DFT results

compound; case; method; remark; log10 of the uptake rate ratio of Ru(0001) to SiO2 at 250 °C; log10 of the uptake rate ratio of Ru(0001) to SiO2 at 400 °C; log10 of the uptake rate ratio of Ru(0001) to SiO2 at 550 °C
bare Ru(0001) versus amorphous SiO2 with 4.1 OH per nm²; "initial uptake of MoCl5 after the inhibitor trimethoxy(propyl)silane (100 Pa; a full layer wherever it stays), precursor at 10 Pa"; transition-state theory on rev-vdW-DF2//r2SCAN+rVV10 (no better than guessing on published processes); "this method missed its lab check on sticking probabilities; first steps on ideal surfaces, not a film's selectivity; one patch of a glass that a learned potential made; the slab has a lower form; this approach missed its lab check on selectivity; uptake on Ru(0001) may be too high; uptake on SiO2 may be too low"; 2.0; 2.5; 2.8